Calculated properties

At the CCSD(T)//ωB97X-D3(BJ) level, the dissociation of HfCl₂Br₂ into HfCl₂Br and Br in the gas phase (remark: not checked against measurements) shows a 0 K bond dissociation energy of 4.50 eV.
At the LAK on r2SCAN geometries level, an O atom (bonded to 3 In; 3.20 Å from the defect) at an O vacancy (charge 0; the missing O was bonded to 1 In and 2 Ga; nearest metals Ga at 1.5 Å, Ga at 1.7 Å, In at 2.4 Å, In at 3.2 Å and Ga at 3.6 Å) in amorphous InGaZnO₄ quenched at 3 K/ps (remark: such values missed their lab check; a learned potential made the glass) shows a ¹⁷O quadrupolar coupling constant C_Q of 4.16 MHz.